Benchmark for TlCl3 (C2/m)

Cohesive energy
- calculated, r2SCAN meta-GGA: 2.37 eV/atom
- calculated, r2SCAN+rVV10: 2.51 eV/atom
- expt.: 2.23 eV per atom (heats of formation)

Density
- calculated, r2SCAN+rVV10: 4.66 g/cm³
- calculated, HSE06+D3: 4.437 g/cm³
- calculated, rev-vdW-DF2: 4.56 g/cm³
- calculated, r2SCAN meta-GGA: 4.34 g/cm³
- expt.: 4.7 g/cm³ (298 K)

Formation energy
- calculated, r2SCAN meta-GGA: -0.877 eV/atom
- calculated, r2SCAN+rVV10: -0.939 eV/atom
- calculated, rev-vdW-DF2: -0.803 eV/atom
- calculated, PET-OMat-S+D3(BJ) (machine-learned potential): -0.97 eV/atom
- calculated, r2SCAN+D3(BJ): -0.906 eV/atom
- expt.: -315.1 kJ/mol, or -0.8164 eV/atom (formation enthalpy, 298.15 K)